Al₃GaP₄ (space group P4̄3m), Wᵢ, ordered alloy, chemical potentials referenced to the elemental phases by r2SCAN with HSE06 band edges (remark: a lower state may be missing; not checked against measurements) -> formation energy with Fermi level in mid gap 4.14 eV, most stable charge with Fermi level in mid gap 1 e
Bi₃SbTe₆ (space group R3̄m), Taᵢ, ordered alloy, chemical potentials referenced to the elemental phases by rev-vdW-DF2 with HSE06 band edges (remark: a lower state may be missing; not checked against measurements) -> formation energy with Fermi level in mid gap 1.73 eV, most stable charge with Fermi level in mid gap 3 e
BiSbTe₃ (space group P2/m), Mn_Sb, ordered alloy, chemical potentials referenced to the elemental phases by rev-vdW-DF2 with HSE06 band edges (remark: an unsure finite-size correction; not checked against measurements) -> formation energy with Fermi level in mid gap 0.10 eV, most stable charge with Fermi level in mid gap -1 e
ZnMgSe₂ (space group P4̄m2), Bi_Zn, ordered alloy, chemical potentials referenced to the elemental phases by HSE06 (remark: not checked against measurements) -> formation energy with Fermi level in mid gap 2.23 eV, most stable charge with Fermi level in mid gap 1 e, formation energy with Fermi level at valence band top (charge +1) 0.76 eV, formation energy with Fermi level at valence band top (charge 0) 3.00 eV, formation energy with Fermi level at valence band top (charge -1) 5.64 eV
Ge₄Se₃S (space group P1̄), Siᵢ, ordered alloy, chemical potentials referenced to the elemental phases by r2SCAN+rVV10 with HSE06 band edges (remark: a lower state may be missing; not checked against measurements) -> formation energy with Fermi level in mid gap 1.86 eV, most stable charge with Fermi level in mid gap -2 e
Aurivillius-phase SrBi2Ta2O9 (space group Cmc21), La on Bi's site, with the pure elements as reservoirs by HSE06 (remark: a hybrid suits this metal reservoir poorly; not checked against measurements) -> formation energy with Fermi level in mid gap -6.18 eV, most stable charge with Fermi level in mid gap 0.00 e, formation energy with Fermi level at valence band top (charge +4) -10.17 eV, formation energy with Fermi level at valence band top (charge +2) -8.18 eV, formation energy with Fermi level at valence band top (charge 0) -6.18 eV
Al₇GaN₈ (space group Cm), Ag_Ga, ordered alloy, chemical potentials referenced to the elemental phases by r2SCAN with HSE06 band edges + a polaron self-interaction correction (remark: not converged with the cell's size; not checked against measurements) -> formation energy with Fermi level in mid gap 5.51 eV, most stable charge with Fermi level in mid gap -1 e
Ge₄SeS₃ (space group P1̄), B_Ge, ordered alloy, Wyckoff position 2i, coordination 2 S + 1 Se, d_avg = 2.47 Å, Δμ = 0 relative to the pure elements by HSE06 (remark: a lower state may be missing; not checked against measurements) -> formation energy with Fermi level in mid gap 0.95 eV, most stable charge with Fermi level in mid gap 1 e, formation energy with Fermi level at valence band top (charge +1) 0.13 eV, formation energy with Fermi level at valence band top (charge -1) 2.30 eV
ZnTe (space group F-43m), interstitial Au, with the pure elements as reservoirs by HSE06 (remark: a lower state may be missing; not checked against measurements) -> formation energy with Fermi level in mid gap 1.93 eV, most stable charge with Fermi level in mid gap 1 e, formation energy with Fermi level at valence band top (charge +1) 0.76 eV, formation energy with Fermi level at valence band top (charge 0) 2.56 eV, formation energy with Fermi level at valence band top (charge -1) 4.46 eV
GeSi₃ (space group P4̄m2), Mg_Si, ordered alloy, host site 2g (neighbors: 2 × Si, 2 × Ge, ⟨d⟩ = 2.38 Å), μ_i = μ_i(pure element) by rev-vdW-DF2 with HSE06 band edges (remark: not checked against measurements) -> formation energy with Fermi level in mid gap 2.08 eV, most stable charge with Fermi level in mid gap -1 e
hafnium oxide (space group P4₂/nmc), Li_Hf, at the chemical-potential limit giving the lowest formation energy, Δμ(Li) = -2.84 eV, Δμ(Hf) = -9.07 eV (elemental references) by r2SCAN with HSE06 band edges (remark: not converged with the cell's size; not checked against measurements) -> formation energy with Fermi level in mid gap -0.83 eV
cubic boron arsenide, Sc_B, atoms exchanged with reservoirs of the pure elements by rev-vdW-DF2 with HSE06 band edges (remark: not converged with the cell's size; not checked against measurements) -> formation energy with Fermi level in mid gap 2.49 eV, most stable charge with Fermi level in mid gap 0.00 e
ferroelectric LiTaO3 (space group R3c), Ag on Li's site, with the pure elements as reservoirs by HSE06 (remark: not checked against measurements) -> formation energy with Fermi level in mid gap 4.26 eV, most stable charge with Fermi level in mid gap 0.00 e, formation energy with Fermi level at valence band top (charge +4) -0.62 eV, formation energy with Fermi level at valence band top (charge +3) 0.15 eV, formation energy with Fermi level at valence band top (charge +2) 1.08 eV, formation energy with Fermi level at valence band top (charge +1) 2.60 eV
Al₇BN₈ (space group Cm), Nb_B, ordered alloy, chemical potentials referenced to the elemental phases by r2SCAN with HSE06 band edges (remark: not converged with the cell's size; not checked against measurements) -> formation energy with Fermi level in mid gap -0.08 eV, most stable charge with Fermi level in mid gap 2 e
Mg3CdTe4 (space group P-43m), Bi on Cd's site, an ordered alloy, with the pure elements as reservoirs by HSE06 (remark: not checked against measurements) -> formation energy with Fermi level in mid gap 1.76 eV, most stable charge with Fermi level in mid gap 1 e, formation energy with Fermi level at valence band top (charge +1) 0.39 eV, formation energy with Fermi level at valence band top (charge 0) 2.23 eV, formation energy with Fermi level at valence band top (charge -1) 4.45 eV
ZnInGaO4 (space group R3m), interstitial Au, with the pure elements as reservoirs by HSE06 (remark: a lower state may be missing; not checked against measurements) -> formation energy with Fermi level in mid gap 3.41 eV, most stable charge with Fermi level in mid gap 1 e, formation energy with Fermi level at valence band top (charge +1) 1.88 eV
orthorhombic antimony selenide, Au_Sb, Wyckoff 4c, CN = 6 (Se), d_avg = 2.95 Å, μ_i = μ_i(elemental phase) by r2SCAN+rVV10 with HSE06 band edges (remark: not checked against measurements) -> formation energy with Fermi level in mid gap 1.19 eV, most stable charge with Fermi level in mid gap -1 e
macedonite (lead titanate), Sc_Pb, atoms exchanged with reservoirs of the pure elements by HSE06 (remark: a hybrid suits this metal reservoir poorly; not checked against measurements) -> formation energy with Fermi level in mid gap -5.40 eV, most stable charge with Fermi level in mid gap 1 e, formation energy with Fermi level at valence band top (charge +1) -6.96 eV, formation energy with Fermi level at valence band top (charge 0) -4.01 eV
trigonal yttrium oxyfluoride, Nb_Y, atoms exchanged with reservoirs of the pure elements by rev-vdW-DF2 with HSE06 band edges (remark: not checked against measurements) -> formation energy with Fermi level in mid gap 3.81 eV, most stable charge with Fermi level in mid gap 2 e
cadmium telluride, Ga_Cd, atoms exchanged with reservoirs of the pure elements by HSE06 (remark: not checked against measurements) -> formation energy with Fermi level in mid gap 0.33 eV, most stable charge with Fermi level in mid gap 1 e, formation energy with Fermi level at valence band top (charge +1) -0.46 eV
silicon carbodiimide nitride (space group Aea2), W_Si, atoms exchanged with reservoirs of the pure elements by HSE06 (remark: a hybrid suits this metal reservoir poorly; not checked against measurements) -> formation energy with Fermi level in mid gap 4.74 eV, most stable charge with Fermi level in mid gap 0.00 e, formation energy with Fermi level at valence band top (charge +2) 0.74 eV, formation energy with Fermi level at valence band top (charge +1) 2.08 eV, formation energy with Fermi level at valence band top (charge 0) 4.74 eV, formation energy with Fermi level at valence band top (charge -1) 9.10 eV
2H-molybdenum diselenide, Sr_Mo, atoms exchanged with reservoirs of the pure elements by r2SCAN+rVV10 with HSE06 band edges (remark: not converged with the cell's size; not checked against measurements) -> formation energy with Fermi level in mid gap 2.58 eV, most stable charge with Fermi level in mid gap -1 e
AlGaSb₂ (space group P4̄m2), Y_Al, ordered alloy, chemical potentials referenced to the elemental phases by HSE06 (remark: a hybrid suits this metal reservoir poorly; not checked against measurements) -> formation energy with Fermi level in mid gap 0.03 eV, most stable charge with Fermi level in mid gap 0.00 e, formation energy with Fermi level at valence band top (charge 0) 0.03 eV
rock-salt lead sulfide, Pd_Pb, atoms exchanged with reservoirs of the pure elements by HSE06 (remark: a hybrid suits this metal reservoir poorly; not checked against measurements) -> formation energy with Fermi level in mid gap 1.10 eV, most stable charge with Fermi level in mid gap -2 e, formation energy with Fermi level at valence band top (charge 0) 1.37 eV, formation energy with Fermi level at valence band top (charge -2) 1.91 eV
AlGa₇As₈ (space group F4̄3m), Ru_Ga, ordered compound, not a random alloy, Wyckoff site 4a, 4 × As at d_avg = 2.46 Å, Δμ_i = 0 for every element i (relative to the pure element) by r2SCAN with HSE06 band edges (remark: not checked against measurements) -> formation energy with Fermi level in mid gap 2.25 eV, most stable charge with Fermi level in mid gap 0.00 e
ordered inverse spinel zinc orthostannate (space group P4₁22), Ir_Zn, site 4a, first shell 6 × O at 2.13 Å on average, μ_i = μ_i(elemental) by r2SCAN with HSE06 band edges (remark: not checked against measurements) -> formation energy with Fermi level in mid gap 1.81 eV, most stable charge with Fermi level in mid gap 1 e
indium antimonide, Ptᵢ, atoms exchanged with reservoirs of the pure elements by HSE06 (remark: an unsure finite-size correction; a lower state may be missing; a hybrid suits this metal reservoir poorly; not checked against measurements) -> formation energy with Fermi level in mid gap 0.71 eV, most stable charge with Fermi level in mid gap 0.00 e, formation energy with Fermi level at valence band top (charge 0) 0.71 eV
tetragonal BaTiO3 (space group P4mm), Pd on Ti's site, with the pure elements as reservoirs by r2SCAN with HSE06 band edges (remark: the perfect host is probably unstable at 0 K; not checked against measurements) -> formation energy with Fermi level in mid gap 9.06 eV, most stable charge with Fermi level in mid gap 0.00 e
zircon (ZrSiO₄), S_O, atoms exchanged with reservoirs of the pure elements by rev-vdW-DF2 with HSE06 band edges (remark: not checked against measurements) -> formation energy with Fermi level in mid gap 5.48 eV, most stable charge with Fermi level in mid gap 0.00 e
Ga3AlP4 (space group P-43m), S on P's site, an ordered alloy, with the pure elements as reservoirs by r2SCAN with HSE06 band edges (remark: not checked against measurements) -> formation energy with Fermi level in mid gap -0.21 eV, most stable charge with Fermi level in mid gap 1 e
MgZnO2 (space group Pmc21), interstitial Li, an ordered alloy, with the pure elements as reservoirs by rev-vdW-DF2 with HSE06 band edges (remark: a lower state may be missing; not checked against measurements) -> formation energy with Fermi level in mid gap -1.39 eV, most stable charge with Fermi level in mid gap 1 e
YAG (YAG), Kᵢ, atoms exchanged with reservoirs of the pure elements by rev-vdW-DF2 with HSE06 band edges (remark: a lower state may be missing; not checked against measurements) -> formation energy with Fermi level in mid gap 5.31 eV, most stable charge with Fermi level in mid gap 1 e